{"compound": "(101̄0) rhombohedral BaCP₂ surface", "space_group": "R3̄m", "system": "d_slab = 6.0 Å", "method": "DFT (PBEsol)", "ionization energy [eV]": 3.67}